Calculated properties

Within PBE, a neutral Cu vacancy in L11 PtCu (R-3m) (32-atom cell) is found to have a density of states within about 0.4 eV of the Fermi level of 0.570 states/eV per atom.
Within PBEsol, a sheet of Y4C4IBr3 is found to have a density of states within about 0.4 eV of the Fermi level of 0.245 states/eV per atom and an energy of mixing from YCI and YCBr as such sheets of 1.183 meV/atom.
A neutral S vacancy (site 4 of 4) in NbW2MoS8 (Pmm2) (24-atom cell) was studied in PBE+D3(BJ) (remark: doubtful), where its density of states within about 0.4 eV of the Fermi level equals 0.282 states/eV per atom.
Nb5TeSeS2 (Cm) was studied in GFN1-xTB (tight binding), where its density of states within about 0.4 eV of the Fermi level equals 1.528 states/eV per atom and its highest zone-centre vibration of the computed cell equals 274.1 cm⁻¹.
Within r2SCAN, Ta3NbC3Si (Immm) is found to have a density of states within about 0.4 eV of the Fermi level of 0.416 states/eV per atom.
Within LAK, B incorporated on the N sublattice (next to 3 Mo and 3 Ti) in TiMo3N4 (P-3m1) (+2% equibiaxial strain parallel to (0001), B doping level 25%) is found to have a density of states within about 0.4 eV of the Fermi level of 0.399 states/eV per atom.
Au substituting for Cu (next to 2 Co and 10 Cu) in CoCu3 (Cmcm) (16.7% Au) was studied in PBE, where its density of states within about 0.4 eV of the Fermi level equals 0.711 states/eV per atom, its spin polarisation near the Fermi level equals -57.57 %, its net spin moment of the cell equals 3.261 μB and its largest spin moment on one atom equals 1.645 μB.
WPdGe (P-62m) was studied in LDA, where its density of states within about 0.4 eV of the Fermi level equals 0.658 states/eV per atom.
A neutral Mo-on-Ta antisite in TaMoSe2Te2 (P-6m2) (24-atom cell) was studied in rev-vdW-DF2 (remark: doubtful), where its density of states within about 0.4 eV of the Fermi level equals 0.414 states/eV per atom.
Within PBEsol, Ga3AsN2 (I-4m2) is found to have a density of states within about 0.4 eV of the Fermi level of 0.092 states/eV per atom.
Within PBEsol, MnFe3Co2Ni10 (Pmm2) (dopants on nearby sites) is found to have a density of states within about 0.4 eV of the Fermi level of 0.932 states/eV per atom, a spin polarisation near the Fermi level of -29.85 %, a net spin moment of the cell of 20.18 μB and a largest spin moment on one atom of 2.835 μB.
Ca3Sr (Pm-3m) was studied in r2SCAN, where its density of states within about 0.4 eV of the Fermi level equals 1.110 states/eV per atom.
Within r2SCAN, Pb incorporated on the Sn sublattice in Li2AgSn (Fm-3m) (1/8 substitution) is found to have a density of states within about 0.4 eV of the Fermi level of 0.264 states/eV per atom.
A neutral Si-on-Li antisite (13-fold site) in Li2Si (R-3m) (24-atom supercell) was studied in r2SCAN, where its density of states within about 0.4 eV of the Fermi level equals 0.223 states/eV per atom.
Within PBE, Sc incorporated on the Hf sublattice in rocksalt HfC (1/16 substitution) is found to have a density of states within about 0.4 eV of the Fermi level of 0.154 states/eV per atom.
Within LDA, MgAuGa (P-62m) is found to have a density of states within about 0.4 eV of the Fermi level of 0.294 states/eV per atom.
Sn4S5Te2Se (Cm) was studied in r2SCAN, where its density of states within about 0.4 eV of the Fermi level equals 0.115 states/eV per atom and its energy of mixing from Sn4S5Se3 and Sn4S5Te3 in the R3m structure equals 3.795 meV/atom.
Within rSCAN, TaMoN2 (P-6) is found to have a density of states within about 0.4 eV of the Fermi level of 0.496 states/eV per atom.
Within LDA, Ni incorporated on the Co sublattice (next to 9 Co and 3 Ru) in RuRh2Co3 (P3m1) (Ni doping level: 16.7%) is found to have a density of states within about 0.4 eV of the Fermi level of 1.556 states/eV per atom, a spin polarisation near the Fermi level of -6.93 %, a net spin moment of the cell of 5.332 μB and a largest spin moment on one atom of 1.785 μB.
Within PBE, Si incorporated on the C sublattice (6-fold site) in Ti4C3 (R-3m) (1/12 substitution) is found to have a density of states within about 0.4 eV of the Fermi level of 0.678 states/eV per atom.
Ag5HgSn2 (Pm) was studied in PBEsol, where its density of states within about 0.4 eV of the Fermi level equals 0.260 states/eV per atom.
Te substituting for S (site 4 of 6) in TaWMoS6 (P3m1) (1 in 24) was studied in rVV10, where its density of states within about 0.4 eV of the Fermi level equals 0.261 states/eV per atom.
Ni2B (I4/mcm) was studied in PBE, where its density of states within about 0.4 eV of the Fermi level equals 0.626 states/eV per atom.
Cd incorporated on the Al sublattice (next to 8 Al, 1 Nb, 1 Ta and 2 Ti) in TiTaNbAl9 (Fmm2) (1/27 substitution) was studied in PBE, where its density of states within about 0.4 eV of the Fermi level equals 0.307 states/eV per atom.